Calculated properties

formula & symmetry & method & atomic volume [Å^3/atom] \\
\hline
Gd₂NbO₅ & Pnma & r2SCAN meta-GGA & 14.5 \\